1. monolayer Mo$_{0.25}$W$_{0.75}$Se$_{2}$ stacked on monolayer WS$_{2}$: r2SCAN+rVV10 with HSE06 band edges band offset CBM(Mo$_{0.25}$W$_{0.75}$Se$_{2}$) − CBM(WS$_{2}$) 0.191 eV
2. BaMg$_{2}$P$_{2}$ (0001) [P-3m1]/Tm$_{2}$O$_{2}$S (0001) [P-3m1] interface: r2SCAN+rVV10 with HSE06 band edges (remark: 4f levels left out) band offset VBM(BaMg$_{2}$P$_{2}$) − VBM(Tm$_{2}$O$_{2}$S) 1.82 eV, band offset CBM(BaMg$_{2}$P$_{2}$) − CBM(Tm$_{2}$O$_{2}$S) -0.56 eV